Computed values

amorphous InGaZnO4 of low density (5.53 g/cm³), In atom (neighbours O at 2.05, 2.18, 2.20 and 2.31 Å; nearest metal Zn at 3.04 Å; 1.93 Å from the defect) with the most spin in its sphere at an O vacancy holding one H (charge 0; as H on metal; the missing O was bonded to 2 In and 1 Zn; nearest metals In at 1.9 Å, In at 2.3 Å, Zn at 2.4 Å, In at 3.2 Å and Zn at 3.3 Å) by r²SCAN (remark: a learned potential made the glass; this form is never the stable one in HSE06) -> net s spin on the atom (in its PAW sphere) 0.150 electrons, net p spin on the atom (in its PAW sphere) 0.100 electrons, net d spin on the atom (in its PAW sphere) 0.003 electrons